First-principles data

[PBE+D3(BJ)] hcp Cu, (0001) facet, t_film = 14.9 Å: specific surface energy = 2.15 J m⁻²; vs experiment: Cu (Fm-3m): mean surface energy 1.78 J/m²
[MACE-MPA-0 (machine-learned potential)] TiSiO4 [No. 4], (001) facet, t_film = 4.8 Å: specific surface energy = 1.14 J m⁻²
[DFT (LDA)] W3Ge2Si4 [No. 12], (100) facet, t_film = 17.8 Å: specific surface energy = 2.58 J m⁻²
[DFT-PBEsol] HfZrCN [R3m], (11-20) surface, 8.1 Å film: specific surface energy = 3.33 J m⁻²
[DFT-PBEsol] MoTi [No. 65], (010) facet, t_film = 6.9 Å: specific surface energy = 2.42 J m⁻²
[DFT-PBEsol] Nb2O5 [No. 59], (010) facet, t_film = 6.4 Å: specific surface energy = 0.77 J m⁻²
[r2SCAN+rVV10] InLiSe2 [No. 33], (010) facet, t_film = 4.3 Å (remark: doubtful: it includes the strain energy of another functional's geometry): specific surface energy = 0.47 J m⁻²
[DFT-PBEsol] FeSr2H6 [No. 225], (111) facet, t_film = 17.2 Å (remark: doubtful): specific surface energy = 0.54 J m⁻²